Within PBE0@PBE, orthorhombic SrCa₃Zn₂P₄ (Amm2, orthorhombic) is found to have a calculated VBM–CBM gap of 1.9 eV.
HfZrO4 (P-4m2) (+1% uniaxial strain along [001]) was studied in r2SCAN, where its harmonic mean of the directional hole effective masses equals 1.317 m₀.
rhombohedral HgMnSe₂ (R3m, rhombohedral) was studied in PW91 (remark: doubtful), where its density of states within about 0.2 eV of the Fermi energy equals 0.050 states/eV per atom and its spin polarization near the Fermi level equals 26.46 %.
rhombohedral Zn₂SnSiO₆ (R3, rhombohedral) (biaxially strained by -2.4% in the (0001) plane) was studied in PBE, where its strain energy equals 15.71 meV atom⁻¹ and its avg. in-plane stress (+ = tension) equals -10.20 GPa.